Crystal	Symmetry	Method	Result
AuPd₂Zn₄	I4/mmm	r2SCAN	reflectance (450 nm) 52 %; reflectance (550 nm) 76 %; reflectance (633 nm) 81 %; reflectance (650 nm) 81 %
Au₃CoPd₁₂	P4/mmm	r2SCAN	plasma frequency 5.30 eV; rms Fermi velocity 4.06 ×10⁵ m/s; resistivity times mean free path 9.25 ×10⁻¹⁶ Ω m²; lowest plasma frequency 5.08 eV; highest plasma frequency 5.41 eV; resistivity times mean free path along best axis 9.01 ×10⁻¹⁶ Ω m²
Ag₂CdCl₄	I4̄2m	r2SCAN+rVV10 shifted to the HSE06 gap	refractive index at long wavelengths 1.84; electronic permittivity 3.37; refractive index at 589 nm 1.88; birefringence at long wavelengths 0.042; birefringence at 589 nm 0.045; Abbe number 25
AlAuSrZn₂	I4mm	r2SCAN	mean interband ε2 from 800 to 2500 nm 36